r2SCAN+rVV10//rev-vdW-DF2 gives the reaction CH3CH2OH* → CH2CH2OH* + H* on Ir(111) (remark: not checked against measurements) a Δ_rE for separately adsorbed species of -0.36 eV.